Calculated properties

## Ca2LaAgTe4 (P2/m)
r2SCAN+rVV10 results
remark: has imaginary modes
wavenumber of the most imaginary phonon mode: -24 cm-1
max. phonon frequency: 226 cm-1
maximum longitudinal phonon frequency at the Gamma point: 226 cm-1

## In3WO7 (P1)
r2SCAN+U results
remark: has imaginary modes
wavenumber of the most imaginary phonon mode: -42 cm-1
max. phonon frequency: 907 cm-1
maximum longitudinal phonon frequency at the Gamma point: 907 cm-1

## tetragonal Y$_2$IrO$_6$ (P4$_2$/mnm, no. 136)
DFT-r2SCAN results
remark: has imaginary modes
wavenumber of the most imaginary phonon mode: -41 cm-1
max. phonon frequency: 765 cm-1

## trigonal SrPdV$_2$O$_8$ (P$\bar{3}$m1, no. 164)
DFT-r2SCAN results
remark: has imaginary modes
wavenumber of the most imaginary phonon mode: -90 cm-1
max. phonon frequency: 991 cm-1
maximum longitudinal phonon frequency at the Gamma point: 991 cm-1

## orthorhombic NiIr$_2$Se$_5$ (Cmcm, no. 63)
r2SCAN+rVV10 results
remark: has imaginary modes
wavenumber of the most imaginary phonon mode: -43 cm-1
max. phonon frequency: 302 cm-1

## BaBiNbO6 (P-31c)
DFT-r2SCAN results
remark: has imaginary modes
wavenumber of the most imaginary phonon mode: -28 cm-1
max. phonon frequency: 694 cm-1

## cubic tin telluride (Pm$\bar{3}$m, no. 221)
r2SCAN+rVV10 results
remark: has imaginary modes
wavenumber of the most imaginary phonon mode: -64 cm-1
max. phonon frequency: 106 cm-1

## monoclinic Fr$_3$Rb$_2$IO$_6$ (C2/m, no. 12)
DFT-r2SCAN results
remark: has imaginary modes
wavenumber of the most imaginary phonon mode: -12 cm-1
max. phonon frequency: 631 cm-1

## cubic scandium carbonate (I2$_1$3, no. 199)
DFT-r2SCAN results
remark: has imaginary modes
wavenumber of the most imaginary phonon mode: -150 cm-1
max. phonon frequency: 1631 cm-1

## orthorhombic Sr$_4$N$_2$F$_5$ (Immm, no. 71)
DFT-r2SCAN results
remark: has imaginary modes
wavenumber of the most imaginary phonon mode: -166 cm-1

## rhombohedral cobalt oxyhydroxide (R$\bar{3}$m, no. 166)
r2SCAN+U results
remark: has imaginary modes
wavenumber of the most imaginary phonon mode: -859 cm-1
max. phonon frequency: 1856 cm-1
maximum longitudinal phonon frequency at the Gamma point: 1856 cm-1

## monoclinic magnesium tungstate (C2/c, no. 15)
DFT-r2SCAN results
remark: has imaginary modes
wavenumber of the most imaginary phonon mode: -141 cm-1
max. phonon frequency: 938 cm-1
maximum longitudinal phonon frequency at the Gamma point: 938 cm-1

## monoclinic Bi$_2$ZnF$_8$ (C2/m, no. 12)
DFT-r2SCAN results
remark: has imaginary modes
wavenumber of the most imaginary phonon mode: -47 cm-1
max. phonon frequency: 576 cm-1
maximum longitudinal phonon frequency at the Gamma point: 576 cm-1

## trigonal K$_2$LiRhCl$_6$ (P$\bar{3}$m1, no. 164)
r2SCAN+rVV10 results
remark: has imaginary modes
wavenumber of the most imaginary phonon mode: -13 cm-1
max. phonon frequency: 393 cm-1
maximum longitudinal phonon frequency at the Gamma point: 393 cm-1

## monoclinic CdSe$_2$O$_5$ (C2/c, no. 15)
DFT-r2SCAN results
remark: has imaginary modes
wavenumber of the most imaginary phonon mode: -33 cm-1
max. phonon frequency: 912 cm-1
maximum longitudinal phonon frequency at the Gamma point: 912 cm-1

## monoclinic AuNb(PO$_4$)$_2$ (C2/m, no. 12)
DFT-r2SCAN results
remark: has imaginary modes
wavenumber of the most imaginary phonon mode: -54 cm-1
max. phonon frequency: 1242 cm-1
maximum longitudinal phonon frequency at the Gamma point: 1241 cm-1